Computed values

wurtzite-structure GaN with 41.7% of its cation sites occupied by Sc, film orientation (0001), biaxial strain -3%, one Ga28Sc20N48 SQS, switching path: uniform, via layered hexagonal by r2SCAN+rVV10 => volume per cation site (at the transition state) 23.32 Å³, c/a ratio (at the transition state) 1.594, calculated band gap (at the transition state) 2.68 eV
cadmium-doped Hf0.5Zr0.5O2 in the polar Pca2_1 phase, Cd on 6.25% of cation sites with compensating V_O on 3.12% of O sites, zero pressure, one Hf15Zr15Cd2O62 SQS by r2SCAN+rVV10 => volume per cation site 33.74 Å³, mean polar displacement of the anions from their fluorite sites 0.273 Å
Hf0.5Zr0.5O2 (Pca2₁) doped with Ge at 6.25% of the cation sublattice, film constrained in plane to the (001) net of the polar phase, biaxially strained by -2%, own lowest-energy orientation, alloy modeled by one Hf15Zr15Ge2O64 SQS by r2SCAN+rVV10 => volume per cation site 33.62 Å³, mean in-plane stress (positive if tensile) 1.3 GPa
gallium-doped Hf0.5Zr0.5O2, monoclinic P21/c polymorph, 12.5% cation-site substitution, 3.12% of O sites vacant as compensation, film constrained in plane to the (001) net of the polar phase, biaxially strained by -2%, own lowest-energy orientation, alloy modeled by one Hf14Zr14Ga4O62 SQS by r2SCAN+rVV10 => volume per cation site 33.46 Å³, mean in-plane stress (positive if tensile) -6.8 GPa
GaN, layered hexagonal, buckling suppressed by constraint, Sc dopant on 50% of cation sites, εxx = εyy = +2% referred to the wurtzite phase's (0001) plane, one SQS realization, Ga24Sc24N48 by r2SCAN+rVV10 => volume per cation site 23.70 Å³, c/a ratio 1.332, mean in-plane stress (positive if tensile) -7.8 GPa
wurtzite Al0.75Sc0.25N with Ga on 8.33% of the cation sites, (0001) film at -3% biaxial strain, one quasi-random Al32Sc12Ga4N48 cell, lowest unconstrained path found for polarization reversal in 48 formula units by r2SCAN+rVV10 => volume per cation site (at the transition state) 22.47 Å³, c/a ratio (at the transition state) 1.697, calculated band gap (at the transition state) 3.67 eV
tetragonal (P42/nmc) ZrO2 with Al on 6.25% of the cation sites and F on 3.12% of the anion sites, stress-free, one quasi-random Zr30Al2O62F2 cell by r2SCAN+rVV10 => volume per cation site 33.46 Å³
calcium-doped HfO2 in the polar Pca2_1 phase, Ca on 6.25% of cation sites with compensating V_O on 3.12% of O sites, zero pressure, one Hf30Ca2O62 SQS by r2SCAN+rVV10 => volume per cation site 33.46 Å³, mean polar displacement of the anions from their fluorite sites 0.268 Å
antipolar orthorhombic (Pbca) HfO2 with Al on 3.12% of the cation sites and F on 1.56% of the anion sites, stress-free, one quasi-random Hf31AlO63F cell by r2SCAN+rVV10 => volume per cation site 32.74 Å³
gadolinium-doped Hf0.5Zr0.5O2 in the polar Pca2_1 phase, Gd on 12.5% of cation sites with compensating V_O on 3.12% of O sites, (111) growth plane, +2% biaxial strain, disorder represented by a single quasi-random Hf14Zr14Gd4O62 supercell by r2SCAN+rVV10 (remark: the polar phase is strongly distorted) => volume per cation site 35.01 Å³, mean polar displacement of the anions from their fluorite sites 0.208 Å, mean in-plane stress (positive if tensile) 5.2 GPa
polar orthorhombic (Pca21) ZrO2 with Ge on 6.25% of the cation sites, (111) film at +1% biaxial strain, one quasi-random Zr30Ge2O64 cell, uniform polarization reversal with oxygen crossing the cation planes, through Pbcm by r2SCAN+rVV10 => volume per cation site (at the transition state) 33.45 Å³, calculated band gap (at the transition state) 3.99 eV
wurtzite-structure Al0.83Sc0.17N with 2.08% of its cation sites occupied by Lu, zero external stress, single Al39Sc8LuN48 SQS cell, lowest-lying free (unconstrained) switching path found, 48-f.u. cell by r2SCAN+rVV10 => volume per cation site (at the transition state) 22.45 Å³, c/a ratio (at the transition state) 1.573, calculated band gap (at the transition state) 3.80 eV